DFT results

Q: What does LDA give for orthorhombic Cr2OSBr2 (Pmmn, #59) (0.5 GPa)?
A: The maximum site-projected spin moment is 3.262 Bohr magnetons.